DFT results

Rb₂PoCl₆ (Fm3̄m) was studied in PBEsol+SOC (remark: without LO-TO splitting), where its highest zone-center phonon equals 280 cm⁻¹.